First-principles data

Task: estimate the r2SCAN result for Pd substituting for Sn in Ti2Sn (P63/mmc) (1 in 12).
Answer: a-axis lattice constant 4.715 Å, c 5.622 Å, mean distance between the dopant and its 11 nearest neighbours 2.864 Å and change in cell volume per atom -0.562 %

Q: What does PET-OMAD-S (machine-learned potential) give for ScZr2Al3 (Imma)?
A: The ΔH$_{f}$ is -0.46 eV per atom.

Q: What does HSE06 give for substitutional Mo on the W site (Mo$_{\mathrm{W}}$) (next to 2 Se and 4 Te) in a sheet of W$_{2}$SeTe$_{3}$ (on 1 of 12 sublattice sites)?
A: The theoretical largest spacing between adjacent energy levels near the Fermi level is 1.583 eV and the theoretical ε(lowest unoccupied) − ε(highest occupied) is 1.583 eV.

Q: What does PBEsol give for a film, in (010) orientation, of TiV$_{6}$Mo$_{5}$ (approximately 13 Å thick, {110} in cubic notation, with manganese replacing the outermost vanadium) (remark: doubtful)?
A: The maximum atom-resolved spin moment is 0.495 Bohr magnetons.

Q: What does PBEsol give for monoclinic Cd$_{4}$ZnS$_{3}$Se$_{2}$ (Cm, monoclinic)?
A: The mean atomic volume is 24.7 Å³/atom.

Task: estimate the r2SCAN result for the (110) surface of LiScPdGe (F-43m) (6.6 Å film).
Answer: electron work function 2.90 eV

Task: estimate the vdW-DF3-opt1 result for the (101) surface of Au5Ag4Zn (P4/mmm) (11.4 Å film).
Answer: electron work function 4.90 eV

Q: What does HSE06 give for the (100) face of tetragonal CaAg$_{4}$Zn$_{2}$ (I4/mmm, tetragonal) (10.4-Å-thick slab)?
A: The electron work function is 3.88 eV.

When Sb2Se3 (orthorhombic, Pnma) is measured, the band gap is 1.2 eV.
Q: What does rSCAN give for Sb2Se3 (P21/m)?
A: The theoretical largest spacing between adjacent energy levels near the Fermi level is 0.319 eV and the theoretical ε(lowest unoccupied) − ε(highest occupied) is 0.319 eV.

Task: estimate the HSE06+D3(BJ) result for a neutral W vacancy (V$_{\mathrm{W}}$) (site 3 of 3) in trigonal TaW$_{3}$S$_{5}$Se$_{3}$ (P3m1, trigonal) (36-atom supercell).
Answer: density of states within about 0.4 eV of the Fermi energy 0.267 states/eV per atom

Q: What does r2SCAN give for a neutral Zn vacancy (V$_{\mathrm{Zn}}$) in orthorhombic Y$_{2}$ZnAl (Amm2, orthorhombic) (supercell size: 24 atoms, reference: pure elements)?
A: The defect formation enthalpy ΔH$_{f}$ is 1.81 eV.

Q: What does r2SCAN+D3(BJ)-ATM+SOC give for substitutional Cd on the In site (Cd$_{\mathrm{In}}$) in tetragonal Rh$_{2}$PtIn (P4/mmm, tetragonal) (on 1 of 8 sublattice sites)?
A: The energy of substitution is 0.89 eV.

Task: estimate the r2SCAN+rVV10 result for substitutional Si on the Te site (Si$_{\mathrm{Te}}$) in rhombohedral Sb$_{2}$Se$_{2}$Te (R3m, rhombohedral) (on 1 of 7 sublattice sites).
Answer: theoretical ε(lowest unoccupied) − ε(highest occupied) 0.084 eV

Task: estimate the HISS result for the (10-10) surface of AgAlO2 (P63/mmc) (12.5 Å film).
Answer: VBM depth below vacuum 6.28 eV

Q: What does PBEsol give for tetragonal Zr$_{2}$Ge (I4/mcm, tetragonal)?
A: The ΔH$_{f}$ is -0.81 eV per atom.

Q: What does PBEsol give for the (100) face of tetragonal MnFeCoNi (I$\bar{4}$m2, tetragonal) (5.2-Å-thick slab)?
A: The electron work function is 4.75 eV.

Task: estimate the r2SCAN result for monoclinic Sc$_{3}$BiS$_{6}$ (P2$_{1}$/m, monoclinic).
Answer: mean atomic volume 21.0 Å³/atom

Q: What does HSE06 give for a neutral Ac vacancy (V$_{\mathrm{Ac}}$) in monoclinic K$_{2}$AcLaS$_{4}$ (P2/m, monoclinic) (supercell size: 32 atoms, reference: pure elements) (remark: doubtful: it includes the strain energy of another functional's geometry)?
A: The defect formation enthalpy ΔH$_{f}$ is 11.16 eV.

Task: estimate the SCAN result for Mo substituting for Zr in ZrRu3C (Pm-3m) (1 in 8) (remark: doubtful: it includes the strain energy of another functional's geometry).
Answer: energy of substitution 3.25 eV

Q: What does r2SCAN give for a neutral Ti vacancy (site 3 of 4) in ZrTi4VN6 (P1) (36-atom cell)?
A: The average displacement of first-nearest-neighbor atoms away from the defect site is 0.069 Å and the maximum displacement of a host atom from its unrelaxed position is 0.148 Å.

Q: What does HSE06 give for neutral Sn on the Pt site (Sn$_{\mathrm{Pt}}$) in monoclinic Sn$_{2}$Pt$_{2}$S$_{7}$Te (Cm, monoclinic) (24-atom supercell)?
A: The theoretical largest spacing between adjacent energy levels near the Fermi level is 1.166 eV and the theoretical ε(lowest unoccupied) − ε(highest occupied) is 1.166 eV.

Q: What does r2SCAN+D3(BJ) give for tetragonal YZnIn$_{2}$ (P4/mmm, tetragonal)?
A: The density of states within about 0.4 eV of the Fermi energy is 0.327 states/eV per atom.

Q: What does optB88-vdW give for ZrTiMo2Si4 (Pmm2)?
A: The density of states within about 0.4 eV of the Fermi energy is 0.728 states/eV per atom.

Task: estimate the HSE06 result for a neutral Ti vacancy in PbAl2TiO6 (C2/c) (40-atom cell, from the pure elements).
Answer: defect formation enthalpy ΔH$_{f}$ 12.68 eV

Task: estimate the SevenNet-l3i5 (machine-learned potential) result for substitutional Zn on the Ag site (Zn$_{\mathrm{Ag}}$) in tetragonal Au$_{6}$Ag (P4/mmm, tetragonal) (on 1 of 4 sublattice sites).
Answer: energy of substitution -0.55 eV

Task: estimate the LDA result for rhombohedral RbNaHg$_{2}$Br$_{6}$ (R$\bar{3}$, rhombohedral) (remark: doubtful: it includes the strain energy of another functional's geometry).
Answer: ΔH$_{f}$ -1.16 eV per atom

Task: estimate the r2SCAN+rVV10 result for the (0001) face of hexagonal Fe$_{3}$As (P6$_{3}$/mmc, hexagonal) (4.2-Å-thick slab).
Answer: net spin moment 2.22 μ_B/atom

Q: What does r2SCAN+SOC give for Ta substituting for Ti in Zr2TiGa2 (C2/m) (1 in 7) (remark: doubtful: it includes the strain energy of another functional's geometry)?
A: The energy of substitution is 0.52 eV.

Task: estimate the MVS result for monoclinic Ti$_{2}$SeS$_{5}$ (Pm, monoclinic).
Answer: electron band mass 0.80 mₑ

Q: What does r2SCAN give for substitutional Ru on the Fe site (Ru$_{\mathrm{Fe}}$) in tetragonal TiFePt$_{2}$ (P4/mmm, tetragonal) (on 1 of 8 sublattice sites) (remark: doubtful)?
A: The a-axis lattice constant is 3.869 Å, the c is 3.848 Å, the mean distance between the dopant and its 12 nearest neighbours is 2.731 Å and the change in cell volume per atom is 0.294 %.

Q: What does PBEsol give for a neutral Si vacancy (V$_{\mathrm{Si}}$) in tetragonal LaCu$_{6}$Si$_{2}$ (P4/mmm, tetragonal) (36-atom supercell)?
A: The density of states within about 0.4 eV of the Fermi energy is 0.382 states/eV per atom.

Task: estimate the r2SCAN+rVV10 result for triclinic HfTaSe$_{4}$ (P$\bar{1}$, triclinic).
Answer: mean atomic volume 23.6 Å³/atom